First-principles data

KThPt₄ (R32); r2SCAN; bulk modulus: 78 GPa
Ga₂GeO₅ (P6/m); r2SCAN; bulk modulus: 63 GPa
CePt₁₂ (I4/mmm); PBEsol; shear modulus: 43 GPa; Young's modulus: 121 GPa
ZrNbGe (P4/nmm), (001) surface; the study of adsorption in HSE06+D4 (starting from r2SCAN's structures); adsorption energy of C by HSE06+D4: 2.03 eV